{"compound": "Cu3AgCo3(11-20)", "space_group": "R3m", "system": "6.4 Å thick film", "method": "DFT (r2SCAN)", "N(E) within ~0.2 eV of EF [states/eV per atom]": 0.526, "highest spin moment of any atom [μ_B]": 2.099}
{"compound": "ordered La2Hf0.5Zr0.5RuAs2O2", "space_group": "I-42m", "method": "DFT (r2SCAN)", "E_form [eV per atom]": -2.25}
{"compound": "ordered Sn0.5Si3.5Ge3C", "space_group": "Imm2", "system": "neutral antisite Si on the Ge sublattice (site 1 of 3), relative to the pure elements, supercell of 32 atoms", "method": "BEEF-vdW", "remark": "doubtful: it includes the strain energy of another functional's geometry", "energy of formation [eV]": -0.20}
{"compound": "Cu2Co(11-20)", "space_group": "P-6m2", "system": "4.9 Å thick film", "method": "HSEsol", "remark": "doubtful: it includes the strain energy of another functional's geometry", "surface energy γ [J/m2]": 1.87}
{"compound": "Cd3Mg3Se4Te2", "space_group": "P3m1", "system": "P on the Se site (site 1 of 4), 1 of 16 replaced", "method": "DFT (PBEsol)", "remark": "doubtful: the moment doesn't fit the electron count, so bands are partly filled on this k-mesh", "total magnetic moment per cell [μ_B]": 0.528, "highest spin moment of any atom [μ_B]": 0.044}
{"compound": "ordered ZnS0.2Se0.4Te0.4(100)", "space_group": "I-4m2", "system": "6.1 Å thick film", "method": "DFT (PBEsol)", "electron affinity [eV]": 3.76}
{"compound": "ThTi2O6", "space_group": "C2/m", "method": "DSH", "calculated Eg [eV]": 5.93}
{"compound": "Y3CBi", "space_group": "P63/mmc", "system": "(10-10) surface, 5.8 Å film", "method": "DFT (r2SCAN)", "mean nearest-neighbour (NN) spacing [Å]": 2.603, "film thickness t from the outermost nuclear positions [Å]": 3.690, "shortest nearest-neighbor distance [Å]": 2.391}
{"compound": "Cu2SrAs2(100)", "space_group": "P4/nmm", "system": "4.2 Å thick film", "method": "r2SCAN+SOC", "remark": "doubtful: it includes the strain energy of another functional's geometry", "surface energy γ [J/m2]": 0.72}
{"compound": "K4Ag2SbBi", "space_group": "Amm2", "method": "DFT (LDA)", "conduction-band effective mass [m₀]": 0.38}
{"compound": "Al4Ga3P7", "space_group": "R3", "method": "hybrid DFT (HSE06)", "calculated max. energy gap near EF [eV]": 2.285, "calculated E_LUMO − E_HOMO [eV]": 2.285}
{"compound": "GaFe5(100)", "space_group": "C2/m", "system": "10.4 Å thick film", "method": "hybrid DFT (HSE06)", "net magnetic moment μ [μB per atom]": 2.39}
{"compound": "Ga2CoTi", "space_group": "Cmcm", "method": "MACE-MPA-0 (machine-learned potential)", "shear modulus (VRH average) [GPa]": 53.11, "modulus of elasticity (Hill average) [GPa]": 141.4, "Poisson's ratio (Voigt–Reuss–Hill average)": 0.331, "polycrystalline longitudinal elastic wave velocity vl [km/s]": 5.391, "polycrystalline transverse sound velocity [km/s]": 2.710, "θD^el [K]": 374.2}
{"compound": "TaTi2C2Si", "space_group": "P-3m1", "method": "hybrid DFT (HSE06)", "N(E) within ~0.4 eV of EF [states/eV per atom]": 0.213}
{"compound": "Al2IrTi(100)", "space_group": "I-4m2", "system": "9.7 Å thick film", "method": "hybrid DFT (HSE06)", "remark": "doubtful: it includes the strain energy of another functional's geometry", "surface energy γ [J/m2]": 1.99}
{"compound": "IrRu2Si3(110)", "space_group": "P4/mmm", "system": "8.3 Å thick film", "method": "HSEsol", "calculated Eg [eV]": 0.00}
{"compound": "FeTlS2(100)", "space_group": "C2/m", "system": "5.0 Å thick film", "method": "DFT (PBEsol)", "N(E) within ~0.2 eV of EF [states/eV per atom]": 0.656, "spin polarization near the Fermi level [%]": -19.04, "highest spin moment of any atom [μ_B]": 0.491}
{"compound": "ZrTi2N3", "space_group": "P-3m1", "method": "PBEsol+DMFT", "highest long-lived on-site d-electron moment in the paramagnetic (PM) phase [μ_B]": 0.085, "largest unscreened (instantaneous) d-shell local moment [μ_B]": 1.415}
{"compound": "Pd5Zn4Al", "space_group": "P4/mmm", "method": "BEEF-vdW", "remark": "doubtful: it includes the strain energy of another functional's geometry", "E_form [eV per atom]": -0.59}
{"compound": "Ga2CuAgSe4", "space_group": "Amm2", "method": "PET-MAD-S 1.6 (machine-learned potential)", "average volume per atom [A^3/atom]": 23.3}
{"compound": "ordered Hf0.5Zr0.5As0.5P0.5(11-20)", "space_group": "P-6m2", "system": "9.2 Å thick film", "method": "hybrid DFT (HSE06)", "calculated Eg [eV]": 0.00}
{"compound": "Nb10Ti(001)", "space_group": "C2/m", "system": "18.5 Å thick film", "method": "hybrid DFT (HSE06)", "remark": "doubtful: it includes the strain energy of another functional's geometry", "surface energy γ [J/m2]": 2.56}
{"compound": "MnNa2TeO6", "space_group": "R3", "system": "Cr on the Mn site, 1 of 4 replaced", "method": "hybrid DFT (HSE06)", "remark": "doubtful: it includes the strain energy of another functional's geometry", "ΔE_sub [eV]": -0.53}
{"compound": "Cs4RbCuO2Se", "space_group": "P4/mmm", "system": "Ba substituting for Rb, 1 in 4", "method": "DFT (r2SCAN)", "lattice constant a [Å]": 5.943, "cell length c [Å]": 8.974, "⟨dNN⟩ (dopant site, 2-fold coordination) [Å]": 2.512, "volumetric strain based on volume per atom [%]": 0.124}